[r2SCAN+rVV10] Cd2Al2Se5 (cadmium aluminum selenide) in P21: cell volume per atom = 25.8 Å³ per atom
[r2SCAN] MnP3 (manganese phosphide) in Pnma: cell volume per atom = 14.7 Å³ per atom
[r2SCAN] Cs3(B12H12)Br in R-3m: cell volume per atom = 13.4 Å³ per atom
[r2SCAN] LaFeCoAs2 (lanthanum iron cobalt arsenide) in I-4m2: cell volume per atom = 18.3 Å³ per atom
[r2SCAN+rVV10] LiPb2US5 (lithium lead uranium sulfide) in Cmc21: cell volume per atom = 24.1 Å³ per atom
[r2SCAN] Y2ZnGa5 in I4mm: cell volume per atom = 19.0 Å³ per atom
[r2SCAN+U+rVV10] Cs2SrFeBr6 (cesium strontium iron bromide) in C2/m: cell volume per atom = 35.6 Å³ per atom
[r2SCAN] intermetallic Y5Cu2Ga in I4/mcm: cell volume per atom = 24.4 Å³ per atom
[r2SCAN+rVV10] TcI2Cl2 in Immm: cell volume per atom = 28.0 Å³ per atom
[r2SCAN] intermetallic NbV3Mo6 in P-1: cell volume per atom = 15.1 Å³ per atom
[r2SCAN] Ca2MgSbN in P4/mmm: cell volume per atom = 20.7 Å³ per atom
[r2SCAN] CaPtGaSn in Amm2: cell volume per atom = 20.8 Å³ per atom
[r2SCAN] BaMgAgAl2 in Imm2: cell volume per atom = 25.1 Å³ per atom
[r2SCAN+rVV10] Cu2Te3 (copper telluride) in C2/m: cell volume per atom = 22.9 Å³ per atom
[r2SCAN] Sr8NiAu2 in C2/m: cell volume per atom = 41.4 Å³ per atom
[r2SCAN] AmPO4 in P21/c: cell volume per atom = 12.2 Å³ per atom
[r2SCAN+rVV10] FeOs2O8 in P-3: cell volume per atom = 14.6 Å³ per atom
[r2SCAN] AcSi7P10 in P1: cell volume per atom = 19.9 Å³ per atom
[r2SCAN] intermetallic La2Ir4InSn3 in P-4m2: cell volume per atom = 21.9 Å³ per atom
[r2SCAN] CuOsF6 (copper osmium fluoride) in P-31c: cell volume per atom = 12.5 Å³ per atom
[r2SCAN] intermetallic LaAgAl2 in Cmcm: cell volume per atom = 22.9 Å³ per atom
[r2SCAN] intermetallic ScMg3 in P63/mmc: cell volume per atom = 22.8 Å³ per atom
[r2SCAN+rVV10] FeThI (iron thorium iodide) in P-3m1: cell volume per atom = 29.0 Å³ per atom
[r2SCAN] ZrCu2Zn9 in P6/mmm: cell volume per atom = 14.3 Å³ per atom